DFT results

According to r2SCAN, Si3P2 (P21/m) has a CBM effective mass of 0.39 m0.
At the r2SCAN level, Cs2Pb2O3 (R3m, rhombohedral) shows a calculated min. direct gap of 2.90 eV.
At the r2SCAN level, LiPSe2 (Pc, monoclinic) shows a magnetic moment per atom of 0.00 μB/atom.
At the r2SCAN+rVV10 level, NaMg3N (P63/mmc) shows a volume of 19.6 Å3/atom.
According to r2SCAN, NbS3 (P21/m, monoclinic) (wavelength: 633, thickness: 10) has a C*_ab of 9, a flat-surface solar absorptance of 62 %, a visible light transmittance of a film 10 nm thick of 71 %, a hyperbolic bandwidth of 0.68 eV and a reflectance contrast between polarisations at 633 nm of 7 points.
At the r2SCAN+rVV10 level, LaPtAl4Ge2 (R-3m, rhombohedral) shows a ρ of 6.00 g/cc, a decomposition energy ΔE_d (compound minus competing phases) of -65 meV per atom, a cohesive energy E_c of 4.94 eV/atom and a density of states at the Fermi level of 0.19 per eV per atom.
According to HSE06, CsCuMgS2 (I-4m2) has a calculated E_gap of 3.23 eV.
According to r2SCAN+rVV10, α-ZrI2 (P21/m, monoclinic) has a relative weight of four-phonon processes in the scattering of heat-conducting phonons at room temperature (r2SCAN Boltzmann transport) of 4 % and a largest principal value of the lattice thermal conductivity tensor at room temperature from r²SCAN with van der Waals interactions of 7.9 W/(m·K).
According to G0W0 with spin-orbit coupling, BaAl2TeI6 (P1, triclinic) has a calculated E_gap of 4.82 eV.
According to HSE06, KCrTe2 (R-3m, rhombohedral) has a calculated min. direct gap of 1.40 eV.
According to r2SCAN+rVV10, hexagonal Na3Sb (P63/mmc) has an electron DOS mass of 0.12 m0, a lightest principal electron mass of 0.12 m0, a heaviest principal electron mass of 0.13 m0, a vertical energy gap from the conduction band edge to the next band up of 1.59 eV, a m*_DOS,h of 2.92 m0 and a smallest principal effective mass of holes of 1.08 m0.
According to r2SCAN, of the electrons alone, at long wavelengths, LiAs4O6Br (C2/m) has a birefringence of 0.351 and a refractive index n of 1.947.
At the perturbation theory (PBEsol) level, RbSmSe2 (R-3m) shows an electronic contribution to the dielectric constant as entered in AMSET of 5.8.
According to HSE06, BaB2Se4 (Cccm, orthorhombic) has a calculated E_gap of 2.54 eV.
According to PBEsol, Zr2PN (P63/mmc, hexagonal) has an isochoric thermal pressure coefficient γ_V at room temperature calculated with PBEsol of 3.77 MPa/K.
According to r2SCAN, Heusler ScNi2Al has a heat of formation of -0.62 eV/atom.
According to r2SCAN+rVV10, Tl2CdSiTe4 (I-42m, tetragonal) has a heat of formation of -0.35 eV/atom.
At the r2SCAN level, Ti4NiH5 (I-4m2, tetragonal) shows a highest Γ-point phonon frequency without LO–TO splitting of 1402 cm-1, a lowest optic-mode frequency ω_opt,min of 116 cm-1 and a vibrational frequency of hydrogen moving in phase with its own copies of 1266 cm-1.
According to r2SCAN's bands with HSE06's correction to the gap (with spin-orbit coupling), Tl2SnCl6 (Fm-3m, cubic) (temperature: 600, doping: 21) has a calculated band gap with SOC (negative for band overlap) of 3.47 eV.
According to HSE06, Cs2PbGeBr6 (P21/m) has a calculated E_gap of 3.77 eV.
At the r2SCAN level, KCaIrH6 (P3m1, trigonal) shows a magnetic moment per atom of 0.00 μB/atom.
At the r2SCAN level, KBS3 (Cc) shows a calculated E_gap of 2.48 eV.
At the HSE06 level, GaAlN2 (Pmc21, orthorhombic) shows a calculated E_gap of 4.38 eV.
At the r2SCAN+D4 level, Ga2PSCl (Pmn21, orthorhombic) shows a magnetic moment per atom of 0.00 μB/atom.
At the r2SCAN+D4 level, RhTe6Br3 (R-3c) shows a magnetic moment per atom of 0.00 μB/atom.
According to r2SCAN, NaCdSb (Pnma, orthorhombic) has a CBM effective mass of 0.16 m0.
At the r2SCAN level, HfOs2P2 (P-3m1, trigonal) shows a volume of 15.8 Å3/atom.
According to r2SCAN+rVV10, In3AsSe3 (Cm, monoclinic) has a CBM effective mass of 0.13 m0.
At the r2SCAN level, MgPd2Sn2 (P-3m1, trigonal) shows a volume of 19.7 Å3/atom.
At the r2SCAN level, Li6SrSi4 (R-3c, rhombohedral) shows a ρ of 1.99 g/cc, a cohesive energy E_c of 2.95 eV/atom and a density of states at the Fermi level of 0.044 per eV per atom.
According to r2SCAN+rVV10, H3BO3 (R-3, rhombohedral) has a magnetic moment per atom of 0.00 μB/atom.
At the the Bethe-Salpeter equation (on r2SCAN's bands, from G0W0's gap) level, P8O19 (Pm, monoclinic) (gap: G0W0) shows a calculated first bright exciton energy (based on the G0W0 gap) of 7.48 eV.